Calculated properties

According to r²SCAN, CoSBr (Pmmn) has a r2SCAN gap without the coupling of 0.14 eV.

According to r²SCAN, Sr6TiO8 (Fm-3m) has a r2SCAN gap without the coupling of 3.73 eV.

According to r²SCAN, C15H22AlNO (P-1) has a r2SCAN gap without the coupling of 3.24 eV.

According to r²SCAN, C19H15NO2 (P-1, No. 2) has a r2SCAN gap without the coupling of 2.02 eV.

At the r²SCAN level, ZrSn(BO3)2 (R-3) shows a r2SCAN gap without the coupling of 3.76 eV.

At the r²SCAN level, CsAu2SbSe4 (I222, No. 23) shows a r2SCAN gap without the coupling of 1.09 eV.

At the r²SCAN level, KNa2BN2 (I4/mmm, No. 139) shows a r2SCAN gap without the coupling of 2.46 eV.

According to r²SCAN, TlTaSi3O9 (P-6c2) has a r2SCAN gap without the coupling of 4.76 eV.

At the r²SCAN level, ThH2S (Pmmn, No. 59) shows a r2SCAN gap without the coupling of 2.30 eV.

At the r²SCAN level, RbAcSiO4 (P21/m) shows a r2SCAN gap without the coupling of 4.85 eV.

At the r²SCAN level, ReI3 (P21/m) shows a r2SCAN gap without the coupling of 0.95 eV.

At the r²SCAN level, Lu5As2O10Cl (C2/m, No. 12) shows a r2SCAN gap without the coupling of 3.39 eV.

According to r²SCAN, YInSe3 (R3m) has a r2SCAN gap without the coupling of 1.07 eV.

At the r²SCAN level, AlTc3O12 (R3c, No. 161) shows a r2SCAN gap without the coupling of 3.65 eV.

At the r²SCAN level, Ag2Si2O5 (Pbcn, No. 60) shows a r2SCAN gap without the coupling of 1.68 eV.

At the r²SCAN level, Cu4P3Se4 (P-1, No. 2) shows a r2SCAN gap without the coupling of 1.07 eV.

According to r²SCAN, Zn(HF)2(AsF6)2 (P-1, No. 2) has a r2SCAN gap without the coupling of 5.84 eV.

At the r²SCAN level, ordered K0.75Na0.25Br (Cmmm, No. 65) shows a r2SCAN gap without the coupling of 5.02 eV.

According to r²SCAN, Tl6SBr4 (P4/mnc, No. 128) has a r2SCAN gap without the coupling of 1.86 eV.

At the r²SCAN level, RaScF5 (Cmcm) shows a r2SCAN gap without the coupling of 5.98 eV.

According to r²SCAN, LaY2ScSe6 (R3, No. 146) has a r2SCAN gap without the coupling of 2.22 eV.

At the r²SCAN level, KBiSnI6 (P312, No. 149) shows a r2SCAN gap without the coupling of 2.29 eV.

In experiments on InPO4 (Cmcm), the band gap is 4.5 eV (orthorhombic). According to r²SCAN, CrVO4-type InPO4 has a r2SCAN gap without the coupling of 3.31 eV.

At the r²SCAN level, CsTl2CaCl5 (Immm, No. 71) shows a r2SCAN gap without the coupling of 4.46 eV.

At the r²SCAN level, FrSb(AsO4)2 (P-3) shows a r2SCAN gap without the coupling of 3.27 eV.

At the r²SCAN level, Ca4As2Te (Fd-3m, No. 227) shows a r2SCAN gap without the coupling of 1.78 eV.

At the r²SCAN level, La2PH2I (P-3m1, No. 164) shows a r2SCAN gap without the coupling of 1.60 eV.

According to r²SCAN, C44H30N4 (P-1) has a r2SCAN gap without the coupling of 1.61 eV.

According to r²SCAN, CaSnV2O8 (C2/m, No. 12) has a r2SCAN gap without the coupling of 3.48 eV.

According to r²SCAN, MgSc2HfS6 (R3, No. 146) has a r2SCAN gap without the coupling of 2.04 eV.

At the r²SCAN level, FrAuH2 (R-3m, No. 166) shows a r2SCAN gap without the coupling of 3.61 eV.

At the r²SCAN level, delafossite LaCuO2 shows a r2SCAN gap without the coupling of 2.74 eV.